With PBEsol, we obtain for Sc₄In₃N₇ (R-3m) (R-3m ordering, 14% unlike pairs) a calculated energy band gap of 0.47 eV.